Calculated properties

Mg₂CON₂ (C2/c, monoclinic); r²SCAN+rVV10; density 2.55 g/cc; decomposition energy (negative if stable) 324 meV per atom; cohesive energy 5.18 eV atom⁻¹
VMnZn₃N₄ (Cmc2₁, orthorhombic); DFT-r2SCAN; density 5.59 g/cc; cohesive energy 3.96 eV atom⁻¹; Fermi-level density of states 0.115 per eV per atom
MoFeRbO₅ (P2₁, monoclinic); DFT-r2SCAN; density 3.35 g/cc; decomposition energy (negative if stable) 59 meV per atom; cohesive energy 5.17 eV atom⁻¹
VTi₂Li₂N₅ (Cc, monoclinic); DFT-r2SCAN; density 3.60 g/cc; decomposition energy (negative if stable) 39 meV per atom; cohesive energy 5.45 eV atom⁻¹
Hf3Tc4Zn (P4/mmm); DFT-r2SCAN; density 12.46 g/cc; cohesive energy 6.02 eV atom⁻¹; Fermi-level density of states 0.627 per eV per atom
Nb₂RhO₇ (P2₁/c, monoclinic); r²SCAN+rVV10; density 5.87 g/cc; decomposition energy (negative if stable) 21 meV per atom; cohesive energy 6.26 eV atom⁻¹; Fermi-level density of states 0.11 per eV per atom
CoMn₃ (Cmcm, orthorhombic); DFT-r2SCAN; density 7.21 g/cc; decomposition energy (negative if stable) 64 meV per atom; cohesive energy 3.71 eV atom⁻¹; Fermi-level density of states 0.46 per eV per atom
Y₄O₅ (C2, monoclinic); r²SCAN+rVV10; density 4.81 g/cc; decomposition energy (negative if stable) 61 meV per atom; cohesive energy 7.08 eV atom⁻¹